Crystal	Case	Functional	Remark	E<sub>TS</sub>(covered) − E<sub>TS</sub>(clean), both relative to the gas phase [eV]
elementary step MoCl<sub>5</sub>* → MoCl<sub>4</sub>* + Cl* on Cl-covered Mo(110) with 8.0 preadsorbed Cl atoms per nm²	1.12 nm² surface supercell	RPBE//rev-vdW-DF2	the barrier may be too high, as the path starts above the reactants' lowest state; the layer rearranges into a higher form than its reference, and a lower one may exist; the barrier may be too low, as DFT didn't follow the whole path; the clean surface's value is doubtful; it binds differently on the clean surface; the top lies below the separated reactants or products	5.46
reaction Ni(Me-amd)2* → Ni(Me-amd)* + Me-amd* on Al/Ni-terminated NiAl(110) precovered with 4.9 CN per nm²	1.64 nm² cell, Me-amd: N,N'-dimethylacetamidinate	RPBE//rev-vdW-DF2	the saddle has no imaginary mode on a rigid slab; the barrier may be too low, as DFT didn't follow the whole path; it binds differently on the clean surface; the clean surface's cell may differ in width	0.47
Ru(CH<sub>2</sub>CHCHCH<sub>2</sub>)* dissociation to Ru(CH<sub>2</sub>CHCHCH)* + H* on O/Ru(0001) with 11.8 O atoms/nm²	1.02 nm² surface supercell	RPBE//rev-vdW-DF2	the barrier may be too high, as the path starts above the reactants' lowest state; it binds differently on the clean surface	1.74
surface reaction C<sub>2</sub>H<sub>2</sub>(ads) → 2 CH(ads) on Rh(111) with CHC preadsorbed at a coverage of 3.0 nm⁻²	1.01 nm² surface supercell	rev-vdW-DF2	this method missed its lab check on clean surfaces' barriers; the clean surface's value is doubtful	0.39
reaction Ir(MeCp)(cod)* → Ir(cyclo[CCH2CH2CHCHCH2CH2CH])(MeCp)* + H* on Ir(111) precovered with 5.6 NH per nm²	1.61 nm² cell, cod: 1,5-cyclooctadiene	optB88-vdW//rev-vdW-DF2	the same calculation in rev-vdW-DF2 missed its lab check on clean surfaces' barriers; the layer has a lower arrangement that the search missed; the search may have missed a lower arrangement of the layer; it binds differently on the clean surface; the clean surface's value is doubtful	0.74
the reaction Mo((CH3)3CN)2(N(CH3)2)2* → Mo((CH3)3CN)2(N(CH3)2)* + N(CH3)2* on Si-terminated tetragonal MoSi2(112) precovered with 15.7 Si per nm²	1.65 nm² cell	rev-vdW-DF2	this method missed its lab check on clean surfaces' barriers; the surface itself rearranges; the layer rearranges into a lower form than its reference; the search may have missed a lower arrangement of the layer; the layer is metastable; the clean surface was searched harder than the layer; it binds differently on the clean surface	0.29